DFT results

Compound, System, Functional, Remark, net charge on O from ground-state IAO population analysis [e]
amorphous HfO2 on amorphous Al2O3, O atom (bonded to 3 Hf at 2.04 to 2.36 Å; 4.7 Å from the defect's centre; 3.3 Å into the amorphous HfO2 from the interface) at an O vacancy (charge 0; 4.1 Å into the amorphous HfO2 from the interface) in a stack, HSE06 hybrid DFT, one small model of the interface, -0.78
(001)-oriented monoclinic HfO2 on amorphous SiO2, O atom (bonded to 1 Si at 1.59 Å and 1 Hf at 2.01 Å with an angle of 146°; 1.3 Å into the amorphous SiO2 from the interface) in a stack, HSE06 hybrid DFT, one small model of the interface, -0.86